Mn6FeIr3Ga2 in No. 119 by r2SCAN -> cell volume per atom 13.7 Å³ per atom
Ag2NbO3 in No. 28 by r2SCAN+rVV10 -> cell volume per atom 14.5 Å³ per atom
Ca2TiF6 in No. 59 by r2SCAN+U -> cell volume per atom 12.7 Å³ per atom
TcCo2Pt in No. 63 by PBEsol -> cell volume per atom 12.3 Å³ per atom
Fe4Al5 in No. 139 by r2SCAN -> cell volume per atom 13.0 Å³ per atom
Co2IrSn in No. 11 by r2SCAN -> cell volume per atom 14.1 Å³ per atom
TiCu3Au2 in No. 63 by r2SCAN -> cell volume per atom 14.3 Å³ per atom
SnS6 in P-1 by r2SCAN+rVV10 -> cell volume per atom 25.7 Å³ per atom